{"formula": "thiophosphoryl fluoride (PSF3)", "sg": "No. 31", "xc": "HSE06+D3", "remark": "doubtful: two programs disagree under rVV10", "length of lattice vector a [Å]": 6.821, "cell parameter along the c axis [Å]": 4.850}
{"formula": "AuPd4", "sg": "No. 71", "case": "(010) plane strained biaxially by +0.5%", "xc": "DFT (r2SCAN)", "length of lattice vector a [Å]": 2.821, "length of lattice vector b [Å]": 3.885, "cell parameter along the c axis [Å]": 14.10, "crystal density [g/cm³]": 13.38, "mean nearest-neighbor separation [Å]": 2.769, "shortest Pd–neighbor distance in the first coordination shell [Å]": 2.760}